Simulation summary

[HSE06+D3] greenockite (cadmium monosulfide): computed bandgap energy = 2.28 eV [measured: band gap 2.42 eV (bulk)]
[r²SCAN] TlZn2AuTe4 [I-42m]: V/N = 31.5 A^3/atom